DFT results

Within r2SCAN, Y-doped polar orthorhombic HfO2 (Pca2₁) with Y on 6.25% of cation sites and charge-compensating vacancies on 1.56% of O sites ((001) film with εxx = εyy = -2% in the film plane, one Hf30Y2O63 SQS supercell, homogeneous reversal via space group Pbcm, O atoms traversing the cation planes) (remark: not checked against measurements) is found to have a ferroelectric switching energy barrier of 156.2 meV per formula unit, an energy difference between the reversed and initial states at fixed dopant positions of 2.7 meV per formula unit and a Ps along c (ΔP/2) of 67.5 μC cm⁻².
Within r2SCAN, a C_S-Ti_Mo pair in molybdenite (moly disulfide) (space group P6_3/mmc) (2H stacking, cell parameters taken from experiment, defect charge 0) (remark: such values missed their lab check, which had only other elements) is found to have a ΔEB(S 2p) relative to the perfect crystal (initial state, mean of 2 atoms 3.8 Å from the defect centre) of -0.05 eV and a ΔEB(Mo 3d) relative to the perfect crystal (initial state, mean of 2 atoms 4.3 Å from the defect centre) of -0.11 eV.
perovskite PbTiO3 ((111) film at +2% biaxial strain, space group Cm, pseudocubic axes a ≤ b ≤ c, single domain at 0 K and fixed strain) was studied in LDA (remark: the same calculation in r2SCAN+rVV10 missed its lab check; the cell is polar, so this may be a frozen ferroelectric's response; r2SCAN+rVV10 missed a lab check of how strain shifts anatase's soft mode), where its out-of-plane induced polarization at 1 MV/cm (softer sense) equals 19.32 μC cm⁻² and its stored energy density U (E = 1 MV/cm, out of plane, softer polarity) equals 10.23 J/cm³.
An In atom (neighbours O at 2.00, 2.11, 2.23 and 2.38 Å; H at 2.08 Å; nearest metal Zn at 2.88 Å; 2.03 Å from the defect) at an O vacancy holding one H (charge 0; as H on metal; the missing O was bonded to 3 In; nearest metals In at 2.0 Å, In at 2.0 Å, In at 2.3 Å, Zn at 2.8 Å and Zn at 3.0 Å) in In-Ga-Zn oxide (amorphous, 4:2:3 metal atomic ratio) was studied in HSE06 on r2SCAN geometries (remark: a learned potential made the glass; it may ionize in a larger cell; this form is never the stable one in HSE06), where its Ns↑ − Ns↓ in the atom's PAW sphere equals 0.014 electrons, its np↑ − np↓ within the atomic PAW sphere equals 0.025 electrons and its local d spin magnetization in the PAW sphere equals 0.015 electrons.
A Ga atom (with a share of the trapped electrons; neighbours O at 1.90, 1.92 and 1.92 Å; nearest metal Ga at 2.60 Å; 2.77 Å from the defect) at an O vacancy holding one H (charge -1; as H on metal; the missing O was bonded to 1 In and 2 Ga; nearest metals Ga at 1.8 Å, Ga at 2.0 Å, In at 2.4 Å, Ga at 2.8 Å and In at 3.1 Å) in amorphous indium-gallium oxide (2:1 In:Ga) was studied in LAK ΔSCF on r2SCAN geometries (remark: not checked against measurements; a learned potential made the glass; it may ionize in a larger cell; metals trap two of the electrons, and in HSE06 such forms are almost never as stable as charge +1; without the cell's charged background, about 0.2 eV higher per unit of positive charge), where its Ga 2p XPS binding energy shift vs. the mean over Ga atoms in the defect-free film equals -0.53 eV.
Within rev-vdW-DF2, CH3O adsorbed on Mo(110) precovered with 1.7 C6H6 per nm² (1.75 nm² cell) is found to have a Bader net charge Q_ads of -0.64 e, a ΔΦ (after minus before adsorption) of -0.14 eV and a largest harmonic frequency of the adsorbed species of 2991 cm⁻¹.
A Cu_Cd center in CdTe (cadmium(II) telluride) (lowest formation energy configuration for each q) was studied in DD-r2SCAN (remark: not checked against measurements), where its acceptor ionization energy (0/-) equals 0.39 eV, its dε(0/-1)/dP, referenced to the VBM equals -12 meV/GPa and its pressure dependence of the (0/-1) level depth below EC, d(EC − ET)/dP equals 96 meV/GPa. When CdTe (F-43m) is measured, the defect level above the valence band is 0.15 eV (for Cu, acceptor, photoluminescence).
A C atom (in C4H10O2Sb; bonded to 3 H and C; one of 2 alike) of the adsorbed product of the step O-H* + Sb(OEt)3 → O-Sb(OEt)2* + EtOH on silanol-terminated SiO2 (α-cristobalite, (101) face) with 4.9 single ≡Si–OH sites per nm² (at a coverage of 0.61/nm²) was studied in r2SCAN ΔSCF on r2SCAN+rVV10 geometries (remark: its lab check passed, but had no case like this; the product may have lower forms; less sure, as electrons probably drifted into a level that the hole pulls down), where its C 1s BE (vs. E_vac of the adsorbate-free surface, one-point calibration to experiment) equals 290.02 eV.